Calculated properties

Hg2Mg2S3Te (P4mm, tetragonal) by DFT (PBEsol) => density of states within about 0.4 eV of the Fermi energy 0.163 states/eV per atom